At the r2SCAN meta-GGA level, TaNbSi2 in R-3m shows an a-axis lattice constant of 3.633 Å, a c lattice constant of 17.76 Å, a density of 8.099 g/cc and a ⟨d$_{NN}$⟩ of 2.565 Å.
At the DFT (PBEsol) level, VPd$_{3}$Ni$_{2}$SiGe$_{2}$ in No. 6 ((001)-plane biaxial strain: +1.2%) shows a calculated energy gap of 0.00 eV.